Computed values

## rock-salt HoSe (Fm-3m), (111) surface, ending in Ho over Se
DFT (r2SCAN) results
WF: 3.82 eV

## PrPt4B (P6/mmm), (10-11) surface, ending in Pr over Pt
DFT (r2SCAN) results
WF: 3.45 eV

## L12 TaRh3(110), terminated by TaRh over 2 Rh
DFT (r2SCAN) results
WF: 4.10 eV

## Co2Ir(100) (Cm), terminated by a half layer of Ir over Co and Ir
DFT (r2SCAN) results
WF: 4.92 eV

## CuV2S4(311) (Fd-3m), terminated by S (out of 3 S) over V
DFT (r2SCAN) results
WF: 5.60 eV

## Hf2PdSb3(100) (P-4m2), terminated by HfSb2 over HfPdSb
DFT (r2SCAN) results
WF: 4.39 eV

## Ca2LaAg2Al7(01-12) (R-3m), terminated by AgAl2 over Ca
DFT (r2SCAN) results
WF: 3.66 eV

## B2 MnZn (Pm-3m), (110) surface, ending in MnZn over MnZn
DFT (r2SCAN) results
WF: 4.57 eV

## LaRu2B2(010) (Fddd), terminated by B over LaRu2
DFT (r2SCAN) results
WF: 3.89 eV

## LiRuO2 (Pnnm), (100) surface, ending in O over LiRu
DFT (r2SCAN) results
WF: 5.13 eV

## Ba4LaO5 (I4), (101) surface, ending in half a plane of O over Ba and O
DFT (r2SCAN) results
WF: 2.33 eV

## Y5Al4(100) (C2/m), terminated by Y over Al
DFT (r2SCAN) results
WF: 2.66 eV